* the gas-phase dissociative ionization e⁻ + SiFBrI → SiBrI⁺ + F + 2 e⁻: B2GP-PLYP-D3(BJ)//ωB97X-D3(BJ) (remark: not checked against measurements) 0 K thermochemical limit for the reaction 13.52 eV
* gaseous AlCl(OSiH3), name: chloro(siloxo)aluminium: ωB97X-D3(BJ) q$_{Hirshfeld}$(Al) 0.49 e, q$_{Hirshfeld}$(Cl) -0.22 e, Hirshfeld charge on the siloxo ligand -0.27 e, Hirshfeld spin population on the Al atom 0.82, Hirshfeld spin population on the Cl atom 0.11, Hirshfeld spin population on the siloxo ligand 0.07
* reaction Zr(N(CH3)2)2(Cp)* → Zr(N(CH3)2)(Cp)* + N(CH3)2* on Si-terminated ZrSi2(021) (axes c < a < b): optB88-vdW//rev-vdW-DF2 (remark: this method puts whole depositions too far uphill) ΔE$_{rxn}$ (species adsorbed separately) -0.74 eV
* freestanding (101)-oriented HfO$_{2}$ thin film 8 cation layers thick, cut from the ferroelectric orthorhombic Pca2_1 phase, c-axis polarization, 36 Å² cell, 4 H$_{2}$O added to each surface, 1 H⁺ relocated from the positively poled to the negatively poled surface: r²SCAN+rVV10 (remark: not checked against measurements; some molecules are loosely bound and turn easily; sensitive to the arrangement of H; the k-mesh can miss a band edge) ionization energy at the positive polar face 6.55 eV, ionization potential of the negatively polarized surface 4.95 eV, electron affinity χ of the positively poled surface 2.22 eV, E$_{vac}$ − E$_{CBM}$ at the negative polar face 0.62 eV, theoretical energy band gap (counting any surface states) 4.33 eV
* pristine TiN(100), C atom (bonded to H and 2 N; C-N 1.32 to 1.34 Å) of intact adsorbed 1,2,4-triazole, surface coverage 0.86 nm⁻²: RPBE ΔSCF on r²SCAN+rVV10 geometries (remark: not checked against measurements; a charge-transfer final state, so the main line may lie higher) core-level C 1s binding-energy shift (relative to C bonded to H and 2 N in gaseous triazole, 1.32 and 1.34 Å from its heavy neighbours, after adding the adsorbate-free surface's work function) -3.36 eV
* surface reaction RuO$_{3}$(OH)* + H* ⟶ RuO$_{3}$* + H$_{2}$O* on the Ru(10-15) slab: RPBE//rev-vdW-DF2 (remark: the saddle is only one stage's, and another may be higher; DFT didn't follow the whole path) reaction barrier referenced to the separately adsorbed reactants 1.08 eV
* 4H-SiC (space group P63mc), interstitial Co, 4H polytype, charge 0, spin 1/2, about Cs symmetry, nucleus: Si with 4 C at 1.86 to 1.98 Å and 1 Co at 2.24 Å, 2.24 Å from the atom with the most spin: r²SCAN on HSE06 geometries (remark: this charge is never the stable one) integrated spin magnetization in the atom's Voronoi volume -0.007 electrons
* bare W(110), MoCl5 adsorbed on a full inhibitor layer of ethanol (bound by EtOH → C2H5O* + ½ H2; 6.7 per nm²), 1.48 nm² cell, gas at 10 Pa: transition-state theory on optB88-vdW//r²SCAN+rVV10 (remark: not checked against measurements; each molecule is taken to wait as the bound ion; the adsorbed precursor is ionized, so this holds only at about one per cell; with estimated vibrations) log10 of the equilibrium fractional coverage of the molecular (non-dissociated) precursor state at 400 °C, ignoring its reactions -0.1
* interstitial O in a non-crystalline In-Ga-Zn mixed oxide (In:Ga:Zn = 2:1:1 by moles of metal), at a site where it rests at charge 0 as a peroxide ion, with O bonded to Zn at 2.09 Å, Zn at 2.13 Å, In at 2.36 Å, and O bonded to Ga at 1.95 Å, Zn at 2.08 Å, In at 2.36 Å: DFT (r2SCAN) (remark: a learned potential made the glass; not checked against measurements, and a related check on crystals missed; a single hole may be bound too weakly; one site in one model; includes a lasting rearrangement of the glass) acceptor level (0/1-) below E$_{c}$ 0.62 eV, double acceptor level (1-/2-) below E$_{c}$ 0.95 eV, acceptor level (0/1-) above E$_{v}$ 0.70 eV, double acceptor level (1-/2-) above E$_{v}$ 0.37 eV
* hydroxylated monoclinic ZrO2(-111), with 4.5 bridging OH per nm², surface Zr atom (bonded to 6 O, and to S of the adsorbate; 1.6 Å below the adsorbate-free surface's top heavy atom) beside intact adsorbed EtSH, coverage 0.75 per nm²: r²SCAN on r²SCAN+rVV10 geometries (remark: at best metastable, as a reacted form is lower) net Bader charge of the zirconium atom in the ground state 2.62 e, Bader charge on core-ionised Zr, counting the hole's positive charge 2.66 e
* amorphous Si$_{3}$N$_{4}$ surface with 4.3 NH$_{2}$ nm⁻² and 4.3 NH nm⁻², reaction C5H7O2* + H2 → Hacac + H* at a full inhibitor layer of acetylacetone (enol) (bound by Hacac + NH2* → C5H7O2* + NH3; 3.4 per nm²), lateral cell area: 1.16 nm²: optB88-vdW//r²SCAN+rVV10 (remark: r2SCAN+rVV10 missed its lab check on layers' densities and losses; a higher saddle may lie on the way; its edge-sharing tetrahedra may be unusually reactive; one patch of a glass that a learned potential made; the slab has a lower form) E$_{a}$ from the adsorbed state 2.09 eV, E$_{TS}$ − E(separated reactants) 1.98 eV
* [C$_{6}$H$_{5}$NH$_{2}$···Si(OCH$_{3}$)(OSiH$_{3}$)$_{3}$]‡ transition state on the gas-phase pathway to Si(OH)(OSiH$_{3}$)$_{3}$ + C$_{6}$H$_{5}$NHCH$_{3}$, singlet path; second reactant: a molecular model of a methoxy group; surface modeled: silica: ωB97X-D3(BJ) interatomic distance R(H-N) of the cleaving bond 1.02 angstrom, Mayer bond order of the scissile hydrogen–nitrogen bond 0.91, interatomic distance R(C-O) of the cleaving bond 2.09 angstrom, Mayer bond order of the scissile carbon–oxygen bond 0.33, forming H–O bond length 1.74 angstrom, Mayer bond order (MBO) of the H–O bond being formed 0.07
* aqueous [Ta(C4H5NO4)(OH)3], octahedral, singlet, ligand bound by 1 amine N and 2 carboxyl O; ligand, in any protonation state: iminodiacetate: B3LYP-D4/C-PCM with 12 explicit outer waters average Ta–O(carboxyl) bond length 2.101 angstrom, mean Ta–N_amine distance 2.383 angstrom, average Ta–O(hydroxide) bond length 1.893 angstrom, no. of H-bonds donated to outer H₂O 3, number of hydrogen bonds accepted from outer-sphere water molecules 5
* a-WO$_{3}$ with 4.1 OH/nm² (W native oxide model), HfCl4 adsorbed on a full inhibitor layer of (dimethylamino)trimethylsilane (bound by SiMe3(NMe2) + H* → SiC3H9* + C2H7N; 2.7 per nm²), lateral cell area: 1.46 nm²: optB88-vdW//r²SCAN+rVV10 (remark: not checked against measurements; one patch of a glass that a learned potential made) adsorption energy for molecular (undissociated) adsorption, negative if favourable -0.55 eV
* tBuNH2 adsorbed on Si(100)-(2×1), with one OH and one H on each dimer, and every OH on the same side of the row, molecularly adsorbed at 0.85 per nm²: r²SCAN+rVV10 (remark: not checked against measurements) adsorption energy, negative when adsorption is favourable -0.93 eV
* the gas-phase dissociative electron attachment e⁻ + MoCp(CO)2(NO) → MoCp(CO)(NO)⁻ + CO: B2GP-PLYP-D3(BJ)//ωB97X-D3(BJ) (remark: not checked against measurements; spin-contaminated) 0 K thermochemical limit for the reaction 1.28 eV
* non-crystalline In–Ga–Zn oxide with [In]:[Ga]:[Zn] = 4:2:3, Zn atom (bonded to 4 O at 1.86 to 2.13 Å), sample 6, generated by quenching, no defect introduced: LAK on r²SCAN geometries (remark: such values missed their lab check; a learned potential made the glass) C_Q (e²qQ/h) of ⁶⁷Zn 30.9 MHz
* aqueous conversion of [NbO(C2H3O2)(OH)2(H2O)] (distorted octahedral, singlet, ligand bound by 2 carboxyl O) to [NbO(C2H3O2)(OH)2] (square pyramidal, singlet, ligand bound by 2 carboxyl O), balanced by liquid water; ligand, in any protonation state: acetate: r²SCAN-D4/SMD//B3LYP-D4 with no outer waters (remark: not checked against measurements) ΔG⦵ at 25 °C 12.0 kJ mol⁻¹
* cubic AlP (space group F-43m), Bi_P at the (111) intrinsic stacking fault, charge q = 0, vs. the same site in the bulk crystal: HSE06 on r²SCAN geometries (VASP) (remark: not checked against measurements) site energy at 0.4 Å from the fault center toward the anion face (hexagonal stacking) -0.026 eV, E$_{seg}$ (hexagonal stacking, 2.8 Å from the fault midplane toward the cation face) -0.021 eV
* wurtzite ZnO(10-10) (initially clean) at a coverage of 6.0 HF/nm², lateral cell area of 1.34 nm²: rev-vdW-DF2//r²SCAN+rVV10 (remark: a rebuilt layer, which a real surface needn't reach) modification-induced vacuum level shift, measured against the potential deep inside the slab 0.77 eV
* monolayer WSe$_{2}$ with an adsorbed Zn_2 cluster, unreacted adsorbed state: HSE06+D3(BJ)//r²SCAN+rVV10 (remark: the same calculation in r2SCAN+rVV10 missed its lab check; the program warned about an electronic state) energy of the heaped or upright form less the flat-lying form 0.18 eV
* the reactant complex of the gas-phase reaction Al(CH3)3 + Si(NH2)4 → Al(NHSi(NH2)3)(CH3)2 + CH4, singlet; second reactant: a molecular model of an amino group; surface modeled: silicon nitride: ωB97X-D3(BJ) H-C internuclear distance for the bond formed in going from reactants to products 3.02 angstrom, Mayer bond order for the hydrogen–carbon bond established in the course of the reaction 0.00
* gaseous GaCl2(NHEt): PBE0-D3(BJ) permanent dipole moment 2.86 D, HOMO level -7.39 eV, theoretical HOMO-LUMO separation 6.20 eV, vibrational zero-point energy 224.1 kJ mol⁻¹, standard absolute molar entropy, 298 K 404 J/(mol K), ω of the strongest IR band (harmonic) 1160 cm-1
* reaction SiH4* → SiH3* + H* on Ni/Si-terminated NiSi(111) precovered with 1.3 (Cp) per nm², simulation cell of 1.54 nm² in the surface plane: optB88-vdW//rev-vdW-DF2 (remark: the same calculation in rev-vdW-DF2 missed its lab check on clean surfaces' barriers; an adsorbed state may be short-lived; the barrier may be too low, as DFT didn't follow the whole path) energy barrier for the surface reaction from the adsorbed initial state 0.25 eV
* Cu$_{2}$O(100) with 5.6 bridging OH/nm² (model of native copper oxide), reaction O-H* + HfCp2Me2 → O-Hf(C5H5)2Me* + CH4 (HfCp2Me2 = bis(cyclopentadienyl)dimethylhafnium), lateral cell area: 1.43 nm²: r²SCAN+rVV10 (remark: not checked against measurements) energy of the adsorbed products relative to the separated reactants -2.70 eV, E(separated products) − E(separated reactants) -2.48 eV, energy cost of desorbing the volatile by-product 0.22 eV
* w-GaN:Y with Y at 16.7% of cation sites, 0 GPa, Ga$_{40}$Y$_{8}$N$_{48}$ quasirandom supercell, single configuration: r²SCAN+rVV10 (remark: not checked against measurements) electromechanical coupling factor kt² 5.5 %
* substitutional As at a Si dangling-bond site back-bonded to three N atoms near the SiO$_{2}$/Si$_{3}$N$_{4}$ interface, depth in a-Si$_{3}$N$_{4}$ = 2.0 Å, relative to interface 1: TASK (remark: one site in one model; a metastable level in HSE06; the defect moves or rebonds away from this site; the same calculation in HSE06 missed its lab check) thermodynamic charge-state transition energy (-1/-2) measured from the valence band top of amorphous Si$_{3}$N$_{4}$ 2.66 eV
* orthorhombic Hf0.5Zr0.5O2(100) on amorphous SiO2, O vacancy (charge 0; 5.7 Å into the orthorhombic Hf0.5Zr0.5O2 from the interface; nearest its centre are Hf at 2.0 Å, Zr at 2.1 Å and Hf at 2.1 Å) in a stack: PBEsol on HSE06 geometries (remark: atoms' shifts narrowly missed their lab check; one small model of the interface; the alloy is an ordered stand-in) initial-state ΔBE(O 1s) due to the defect (avg. of 2 atoms, lower ΔBE of 2 site types 2.8 Å from defect center) 0.03 eV, change in O 1s binding energy on introducing the defect (initial-state model, single atom, higher in value of 2 kinds of site 2.8 Å from the defect centre) 0.10 eV, mean initial-state O 1s core-electron binding energy shift (ΔCEBE) induced by the defect on 2 atoms lying 2.9 Å from its centre 0.05 eV, initial-state shift in the 1s binding energy of one oxygen atom caused by the defect centered 3.0 Å away 0.02 eV, initial-state shift in the 3d binding energy of one zirconium atom caused by the defect centered 3.0 Å away -0.15 eV, initial-state shift in the 1s binding energy of one oxygen atom caused by the defect centered 3.2 Å away -0.01 eV
* one Ta atom on free-standing monolayer GaS with one S vacancy in the upper face: rev-vdW-DF2 on r²SCAN+rVV10 geometries (remark: not checked against measurements; the top is a crossing of two electronic states; a trap on the path costs more to leave; from below, a trap on the path costs more to leave; assumes that the spin changes freely) through-layer migration barrier for an atom landing on the upper face, relative to its landing site 2.46 eV
* anatase TiO2 with 1 Nd for Ti and 1 Ta for Ti in 8 formula units, lowest arrangement found, stress-free, space group P1, the ideal anatase cell's axes a ≤ b: DFT (PBEsol) (remark: not checked against measurements; the cell is polar, so this may be a frozen ferroelectric's response; includes local shifts around the defects) ionic polarization P$_{ion}$ (nominal charges) 5.7 μC/cm2
* α-cristobalite SiO2(101) with 4.9 single silanols per nm², band of the Hf-N stretch of N bonded to two C and Hf (mixed with the torsion of CH3 bonded to C; the 3rd highest in wavenumber of 3 such; 2 modes per cell) at the reacting site after the step O-H* + Hf(NEtMe)4 → O-Hf(NEtMe)3* + HNEtMe, 1.6 nm² cell: r²SCAN+rVV10 (remark: the product may have lower forms) ⟨d⟩ of the stretching bonds 2.059 angstrom, longitudinal Cartesian force constant between the bonded atoms 15.7 eV/Å²
* brookite TiO2 with 2 Er for Ti and 1 O vacancy in 16 formula units, lowest arrangement found, stress-free, space group P1: r²SCAN+rVV10 (remark: not checked against measurements; the brookite cell's phonons weren't tested) mean bond distance around Ti 1.925 angstrom, effective coordination number of Ti 5.3, mean bond distance around Er 2.195 angstrom, effective coordination number of Er 5.8